Calculated properties

According to HSE06 on r2SCAN geometries, Si-site Hf at a perfect (undissociated) screw dislocation in Si (space group Fd-3m) (Burgers vector 1/2⟨110⟩, line along ⟨110⟩, core structure: glide set, reconstructed with a double period, one defect per 15.4 Å of line) (remark: not checked against measurements) has a most stable charge state at the dislocation core with the Fermi level at mid-gap of 0.00 e and a most stable charge state in the bulk with the Fermi level at mid-gap of 0.00 e.

At the transition-state theory on r2SCAN+rVV10 level, the etch step CH2F2(g) → CH2 (on 2 O) + 2 F (each on 1 Ti), with the surface's Ti-O and Ti-O parted (CH2F2 breaking its C-F bond) on bare anatase TiO$_2$(001) (1.28 nm² slab cell) (remark: not checked against measurements; the surface is metastable, as it has a lower form) shows a log10 of the gas-surface reaction rate per open site in s⁻¹ at 1 Torr and 25 °C, gas phase as the initial state of 0.3, a log10 of the gas-surface reaction rate per open site in s⁻¹ at 1 Torr and 250 °C, gas phase as the initial state of 0.5, a log10 of the gas-surface reaction rate per open site in s⁻¹ at 1 Torr and 600 °C, gas phase as the initial state of 0.8, a log10 of the rate constant (s⁻¹) from the adsorbed state at 25 °C of 0.8, a log10 of the rate constant (s⁻¹) from the adsorbed state at 250 °C of 5.8 and a log10 of the rate constant (s⁻¹) from the adsorbed state at 600 °C of 8.5.